Ca2VO3 [Immm] by r2SCAN+U => largest atomic moment 1.61 μB, magnetisation 0.00 T, lead of parallel spins over the best other order -154 meV per magnetic atom